Computed values

| formula | system | functional | remark | result |
|---|---|---|---|---|
| amorphous In-Zn-O with In:Zn = 1:5 | Zn atom (bonded to 4 O at 1.93 to 1.99 Å), pristine structure from quench run 3 | r2SCAN with semicore states | such values missed their lab check; a learned potential made the glass | ⁶⁷Zn quadrupole coupling constant (C_Q) -14.2 MHz |
| amorphous multicomponent oxide with In, Ga and Zn cations in a mole ratio of 2:1:3 | Zn atom (bonded to 4 O; 2.47 Å from the defect) at interstitial H (charge -1; as a hydroxyl; nearest metals Zn at 2.5 Å, In at 2.7 Å, Zn at 2.7 Å, Zn at 2.8 Å and In at 3.1 Å) | LAK on r2SCAN geometries | such values missed their lab check; a learned potential made the glass; metals trap two of the electrons, and in HSE06 such forms are almost never as stable as charge +1; includes a lasting rearrangement of the glass | ⁶⁷Zn quadrupole coupling constant (C_Q) -30.8 MHz |
| amorphous Ga-Zn-O with Ga:Zn = 1:2 | Zn atom (bonded to 4 O; 3.53 Å from the defect) at interstitial H (charge -1; as H on metal; nearest metals Ga at 1.5 Å, Ga at 2.6 Å, Zn at 2.9 Å, Zn at 3.0 Å and Ga at 3.1 Å) | LAK on r2SCAN geometries | such values missed their lab check; a learned potential made the glass; usually not the lowest form at this charge; includes a lasting rearrangement of the glass | ⁶⁷Zn quadrupole coupling constant (C_Q) 15.7 MHz |
| amorphous Ga-Zn-O with Ga:Zn = 1:1 | Zn atom (bonded to 4 O; 3.28 Å from the defect) at an O vacancy holding one H (charge +1; as H on metal; the missing O was bonded to 2 Ga and 1 Zn; nearest metals Ga at 1.6 Å, Ga at 2.0 Å, Zn at 2.5 Å, Zn at 3.1 Å and Zn at 3.3 Å) | r2SCAN meta-GGA | such values missed their lab check; a learned potential made the glass | ⁶⁷Zn quadrupole coupling constant (C_Q) -18.1 MHz; electric field gradient asymmetry parameter 0.60 |
| amorphous multicomponent oxide with In, Ga and Zn cations in a mole ratio of 1:1:4 | Zn atom (bonded to 4 O at 1.95 to 2.05 Å) (the 2nd highest in coupling of 3 such), pristine structure from quench run 5 | r2SCAN with semicore states | such values missed their lab check; a learned potential made the glass; the sign means little, as η is near 1 | ⁶⁷Zn quadrupole coupling constant (C_Q) 14.9 MHz |
| amorphous multicomponent oxide with In, Ga and Zn cations in a mole ratio of 5:1:6 | Zn atom (bonded to 4 O; 2.83 Å from the defect) at an O vacancy holding two H (charge 0; as one H on metal and a hydroxyl; the missing O was bonded to 2 In and 1 Ga; nearest metals Ga at 1.9 Å, In at 2.3 Å, In at 2.5 Å, Zn at 3.2 Å and Zn at 3.8 Å) | LAK on r2SCAN geometries | such values missed their lab check; a learned potential made the glass; it may ionize in a larger cell | ⁶⁷Zn quadrupole coupling constant (C_Q) 27.4 MHz |
| amorphous multicomponent oxide with In, Ga and Zn cations in a mole ratio of 1:1:2 | Zn atom (bonded to 4 O; 2.76 Å from the defect) at an O vacancy (charge +2; the missing O was bonded to 2 In and 2 Zn; nearest metals Zn at 2.3 Å, In at 2.3 Å, In at 2.3 Å, Zn at 2.8 Å and Zn at 3.2 Å) | LAK on r2SCAN geometries | such values missed their lab check; a learned potential made the glass | ⁶⁷Zn quadrupole coupling constant (C_Q) 35.0 MHz |
| amorphous In-Zn-O with In:Zn = 1:2 | Zn atom (bonded to 4 O at 1.93 to 2.13 Å), pristine structure from quench run 5 | LAK on r2SCAN geometries | such values missed their lab check; a learned potential made the glass | ⁶⁷Zn quadrupole coupling constant (C_Q) 25.3 MHz |
| amorphous In-Zn oxide (In:Zn = 1:1) | Zn atom (neighbours O at 1.91, 1.95 and 1.99 Å; H at 1.64 Å; nearest metal Zn at 2.62 Å; 1.64 Å from the defect) at interstitial H (charge -1; as H on metal; nearest metals Zn at 1.6 Å, Zn at 1.7 Å, In at 3.3 Å, Zn at 3.5 Å and In at 3.6 Å) | r2SCAN meta-GGA | such values missed their lab check; a learned potential made the glass; usually not the lowest form at this charge | ⁶⁷Zn quadrupole coupling constant (C_Q) 13.2 MHz; electric field gradient asymmetry parameter 0.68 |
| amorphous Ga-Zn oxide (Ga:Zn = 1:5) | Zn atom (bonded to 3 O at 1.80 to 2.03 Å), defect-free, quenched sample 3 | r2SCAN with semicore states | such values missed their lab check; a learned potential made the glass; the sign means little, as η is near 1 | ⁶⁷Zn quadrupole coupling constant (C_Q) 48.7 MHz |
| amorphous Ga-Zn-O with Ga:Zn = 2:1 | Zn atom (bonded to 4 O; 3.66 Å from the defect) at an O vacancy holding one H (charge +1; as H on metal; the missing O was bonded to 2 Ga and 1 Zn; nearest metals Ga at 1.6 Å, Zn at 1.9 Å, Ga at 2.1 Å, Zn at 3.4 Å and Zn at 3.7 Å) | r2SCAN meta-GGA | such values missed their lab check; a learned potential made the glass | ⁶⁷Zn quadrupole coupling constant (C_Q) 30.1 MHz; electric field gradient asymmetry parameter 0.34 |
| amorphous In-Zn-O with In:Zn = 2:1 | Zn atom (bonded to 4 O at 1.91 to 2.22 Å), pristine structure from quench run 3 | r2SCAN with semicore states | such values missed their lab check; a learned potential made the glass | ⁶⁷Zn quadrupole coupling constant (C_Q) 31.5 MHz |
| amorphous multicomponent oxide with In, Ga and Zn cations in a mole ratio of 1:3:6 | Zn atom (bonded to 4 O; 3.92 Å from the defect) at an O vacancy holding two H (charge +2; as one H on metal and a hydroxyl; the missing O was bonded to 2 Ga and 1 Zn; nearest metals Ga at 1.8 Å, Ga at 1.9 Å, Zn at 2.6 Å, Zn at 3.2 Å and Ga at 3.4 Å) | HSE06 on r2SCAN geometries | such values missed their lab check; a learned potential made the glass; the sign means little, as η is near 1 | ⁶⁷Zn quadrupole coupling constant (C_Q) 12.0 MHz |
| amorphous In-Zn-O with In:Zn = 1:3 | Zn atom (bonded to 4 O at 1.93 to 2.02 Å), pristine structure from quench run 7 | LAK on r2SCAN geometries | such values missed their lab check; a learned potential made the glass | ⁶⁷Zn quadrupole coupling constant (C_Q) 18.0 MHz |